Simulation summary

Q: What does DFT (PBE) give for GaIn₄As₅(100) surface [Imm2, orthorhombic] (6.5 Å slab)?
A: The electron affinity is 4.4 eV.

Measurements on Y2O3 (Ia-3) find an electron affinity of 1.84 eV.
Task: estimate the HSE06 hybrid DFT result for Y₂O₃(0001) surface [R3̄c, rhombohedral] (5.1 Å slab).
Answer: electron affinity 1.2 eV

Q: What does r2SCAN meta-GGA give for GeSiO₄(001) surface [P4̄2₁m, tetragonal] (5.6 Å slab)?
A: The electron affinity is 5.0 eV.

As measured, CdTe (F-43m) has an electron affinity of 4.28 eV (p-type).
Task: estimate the HSE06 hybrid DFT result for the (110) surface of zinc-blende CdTe [F-43m] (7.0 Å film).
Answer: electron affinity 3.6 eV